Calculated properties

am-InGaZnO<sub>4</sub>, O atom (bonded to 1 In, 1 Ga and 1 Zn; 3.72 Å from the defect) at an O vacancy holding two H (charge 0; as two H on metals; the missing O was bonded to 2 In, 1 Ga and 1 Zn; nearest metals Ga at 2.1 Å, In at 2.2 Å, Zn at 2.3 Å, In at 2.5 Å and Zn at 3.2 Å) by DFT-r2SCAN (remark: not checked against measurements; a learned potential made the glass; with the core hole its sign may differ) => initial-state O 1s core-level shift (CLS) from the mean O binding energy in the defect-free film -0.48 eV, initial-state ΔBE(O 1s) vs. the same atom without the defect -0.03 eV